Computed values

Within r2SCAN+rVV10, Ag3KTe2 (space group C2/m) (remark: elastically unstable) is found to have a mass density of 6.32 g/cm3.

Within DFT (r2SCAN), ZnRh5La2B2 (space group P4/mbm) is found to have an electron occupation of the 5d subshell per lanthanum atom of 2.3, a normalized first moment of the occupied La 5d projected density of states about EF of -3.39 eV, an electron occupation of the 4f subshell per lanthanum atom of 0.3, a normalized first moment of the occupied La 4f projected density of states about EF of -2.40 eV, an electron occupation of the 4d subshell per rhodium atom of 8.3 and a normalized first moment of the occupied Rh 4d projected density of states about EF of -2.74 eV.